DFT results

Calculations on the (001) surface of PdTe2 (space group Pa-3) (13.4 Å film) with PET-OMat-S (machine-learned potential) yield a surface energy per unit area of 0.22 J/m2.
With DFT (PBE), we obtain for the L10 NiFe (101) surface (space group #123) (8.2 Å film) a surface energy per unit area of 2.13 J/m2.
Calculations on the (110) surface of zinc-blende HgSe (space group F-43m) (11.1 Å film) with PET-OMat-S+D3(BJ) (machine-learned potential) yield a surface energy per unit area of 0.31 J/m2.
Calculations on the MnZn (110) surface (space group #221) (4.2 Å film) with DFT (PBEsol) yield a surface energy per unit area of 1.81 J/m2.